DFT results

Compound	System	Functional	Remark	out-of-plane IR intensity per cell [km/mol]
hydroxylated (101) face of α-cristobalite SiO2 with 4.9 OH nm⁻² present as single silanols	band of the O-H stretch of weakly hydrogen-bonded OH bonded to Ga and Si (one mode per cell) at the reacting site after the step O-SiMe3* + GaMe3 → O-GaMe2* + SiMe4 (earlier: SiMe3(NMe2) binds at O-H and loses NMe2 as HNMe2), cell covering 1.6 square nanometres	r2SCAN+rVV10	not checked against measurements; the product may have lower forms	0.2